{"formula": "amorphous phase of In-Ga-Zn-O with 2:1:3 cation stoichiometry", "case": "O atom (bonded to 2 In and 2 Zn; 3.83 Å from the defect) at an O vacancy holding one H (charge -1; as H on metal; the missing O was bonded to 2 In and 2 Zn; nearest metals Zn at 1.5 Å, In at 1.7 Å, Zn at 2.1 Å, In at 2.5 Å and In at 3.5 Å)", "xc": "HSE06 on r²SCAN geometries", "remark": "such values missed their lab check; a learned potential made the glass; it may ionize in a larger cell; metals trap two of the electrons, and in HSE06 such forms are almost never as stable as charge +1", "quadrupole coupling C_Q of ¹⁷O [MHz]": -2.28}
{"formula": "amorphous indium-zinc oxide (2:1 In:Zn)", "case": "O atom (bonded to 4 In; 3.61 Å from the defect) at an O vacancy (charge +2; the missing O was bonded to 3 In and 1 Zn; nearest metals In at 2.3 Å, In at 2.5 Å, In at 2.6 Å, In at 2.8 Å and Zn at 2.9 Å)", "xc": "r²SCAN", "remark": "such values missed their lab check; a learned potential made the glass; includes a lasting rearrangement of the glass", "quadrupole coupling C_Q of ¹⁷O [MHz]": 2.13, "field-gradient asymmetry η": 0.84}
{"formula": "amorphous gallium-zinc oxide (1:1 Ga:Zn)", "case": "O atom (bonded to 2 Ga and 1 Zn; 2.22 Å from the defect) at an O vacancy (charge +2; the missing O was bonded to 2 Ga and 2 Zn; nearest metals Ga at 1.8 Å, Ga at 2.0 Å, Zn at 2.1 Å, Zn at 2.6 Å and Zn at 3.4 Å)", "xc": "HSE06 on r²SCAN geometries", "remark": "such values missed their lab check; a learned potential made the glass; the sign means little, as η is near 1", "quadrupole coupling C_Q of ¹⁷O [MHz]": 5.51}
{"formula": "amorphous Ga-Zn oxide (Ga:Zn = 5:1)", "case": "O atom (bonded to 3 Ga; 3.77 Å from the defect) at interstitial H (charge -1; as a hydroxyl; nearest metals Ga at 2.5 Å, Ga at 2.8 Å, Ga at 2.8 Å, Ga at 2.8 Å and Zn at 3.2 Å)", "xc": "r²SCAN", "remark": "such values missed their lab check; a learned potential made the glass; metals trap two of the electrons", "quadrupole coupling C_Q of ¹⁷O [MHz]": 5.37, "field-gradient asymmetry η": 0.29}